First-principles data

[DFT-PBE] tetragonal strontium nickel molybdate: net magnetic moment μ = 0.0 μB per atom
[DFT-PBE] Y2WO6 (space group P42/mnm): net magnetic moment μ = 0.0 μB per atom
[DFT-r2SCAN] orthorhombic Al5Cu2Ce (space group Immm, no. 71) (remark: the magnetic order is undecided): net magnetic moment μ = 0.1 μB per atom
[DFT-r2SCAN] cubic AuPtMgSc (space group F-43m, no. 216): net magnetic moment μ = 0.0 μB per atom
[r2SCAN+rVV10] RbCd2Zn2Sb3 (space group P63/mmc): net magnetic moment μ = 0.0 μB per atom
[DFT-r2SCAN] orthorhombic Mn3Li4O8 (space group F222, no. 22): net magnetic moment μ = 0.0 μB per atom
[DFT-r2SCAN] cubic Cr4FeNaSe8 (space group F-43m, no. 216): net magnetic moment μ = 0.5 μB per atom
[DFT-r2SCAN] rhombohedral Eu2HF4 (space group R-3m, no. 166): net magnetic moment μ = 2.0 μB per atom
[DFT-r2SCAN] tetragonal Nb3Si (space group I-4, no. 82): net magnetic moment μ = 0.0 μB per atom
[r2SCAN+D4] hexagonal lithium bromide (space group P63/mmc, no. 194): net magnetic moment μ = 0.0 μB per atom
[DFT-r2SCAN] trigonal RhThP (space group P-3m1, no. 164): net magnetic moment μ = 0.0 μB per atom
[DFT-r2SCAN] orthorhombic iron tetraboride (space group Pnnm, no. 58): net magnetic moment μ = 0.0 μB per atom